* intermediate of the gas-phase ligand exchange Hf(N(CH3)2)4 + SiH2Cl2 → Hf(N(CH3)2)3Cl + SiH2ClN(CH3)2, singlet spin state, old bonds retained alongside the new: ωB97X-D3(BJ) Hf-N distance (bond that the reaction breaks) 2.24 Å, Hf-N Mayer bond order (bond that the reaction breaks) 0.52, Si-Cl distance (bond that the reaction breaks) 2.17 Å, Si-Cl Mayer bond order (bond that the reaction breaks) 0.83, Hf-Cl distance (bond that the reaction forms) 2.73 Å, Hf-Cl Mayer bond order (bond that the reaction forms) 0.38
* the transition state of the gas-phase protolysis Hf(N(CH3)2)4 + H2O2 → Hf(N(CH3)2)3(OOH) + HN(CH3)2, singlet path: ωB97X-D3(BJ) Hf-N distance (breaking bond) 2.21 Å, Hf-N Mayer bond order (breaking bond) 0.65, H-O distance (breaking bond) 1.21 Å, H-O Mayer bond order (breaking bond) 0.55, Hf-O distance (forming bond) 2.34 Å, Hf-O Mayer bond order (forming bond) 0.42